DFT results

Pb2ZrTiO6 (space group P4/mmm); PBE0; theoretical smallest direct gap: 3.582 eV
WMoSSe₃ (space group P3m1); B3LYP; theoretical smallest direct gap: 1.814 eV
GeSi7 (space group P-43m), -0.75% biaxial strain in the (001) plane; HSE06@PBE; theoretical smallest direct gap: 0.890 eV
AlGaIn₂Sb₄ (space group Pmm2); r2SCAN0; theoretical smallest direct gap: 1.408 eV
Zr₂AgInO₆ (space group I4̄2m), on the lattice of InAgTi2O6; r2SCAN; theoretical smallest direct gap: 2.292 eV
Al₃ScO₆ (space group Cm), +3.6% biaxial strain in the (100) plane; GW (G0W0@PBE); theoretical smallest direct gap: 6.900 eV
BiSb3Te6, sheet; HSE06; theoretical smallest direct gap: 1.284 eV
HgPb₃Se₄ (space group R3m); PBEsol; theoretical smallest direct gap: 0.634 eV